Simulation summary

- Ti2ReB2 in P4/mbm: BEEF-vdW E_f -0.83 eV per atom
- ordered SrS0.25Se0.75 in P4/mmm: LDA compression modulus 52 GPa